Simulation summary

Q: What does HISS give for TiMnCoSn [F-43m] (+3% biaxial strain in the (001) plane, other dimensions held)?
A: The lowest optical-branch frequency at the BZ center (negative for an imaginary mode) is 210.0 1/cm.

Q: What does DFT (PBEsol) give for tetragonal Ge2HfMo5 [P-4m2, tetragonal]?
A: The lowest optical-branch frequency at the BZ center (negative for an imaginary mode) is 133.8 1/cm, the basal-plane ρe-ph at room temperature is 24.46 μΩ·cm, the phonon-limited resistivity along the c axis at room temperature is 36.65 μΩ·cm, the electron-phonon coupling parameter is 0.464 and the electronic MFP λe (T = 300 K) is 4.976 nm.

Task: estimate the r2SCAN meta-GGA result for trigonal PdTe2 [P-3m1, trigonal] (-0.75% uniaxial strain along [0001]).
Answer: lowest optical-branch frequency at the BZ center (negative for an imaginary mode) 75.55 1/cm

Q: What does r2SCAN meta-GGA give for cubic Nb3O8W [Pm-3m, cubic] (+0.8% uniaxial strain along [111])?
A: The lowest optical-branch frequency at the BZ center (negative for an imaginary mode) is -154.1 1/cm.